{"formula": "ZrGeO₄", "sg": "P-4m2, No. 115", "xc": "SevenNet-l3i5 (machine-learned potential)", "formation energy [eV per atom]": -2.22}
{"formula": "MnBr₂", "case": "nanosheet", "xc": "DFT (PBE)", "remark": "not the ground state", "largest spin moment on one atom [μB]": 4.415}
{"formula": "Cs₂SnGeBr₆", "sg": "P4/mmm, No. 123", "xc": "PET-MAD-S 1.6 (machine-learned potential)", "lowest optical phonon at the zone centre (negative if imaginary) [cm⁻¹]": -116.1}
{"formula": "IrSbTe", "sg": "Pca2₁, No. 29", "xc": "DFT (PBEsol)", "lowest optical phonon at the zone centre (negative if imaginary) [cm⁻¹]": 90.47}